First-principles data

Formula & Method & Remark & Transition level above valence band (-1/-2) [eV] & Transition level below conduction band (-1/-2) [eV] & Transition level relative to the vacuum level (-1/-2) [eV] \\
\hline
substitutional Hf on the Mo site next to S vacancy in freestanding 2H-MoS$_{2}$ monolayer & dielectric-dependent range-separated hybrid r2SCAN & such values missed their lab check & 2.18 & 0.57 & -4.48 \\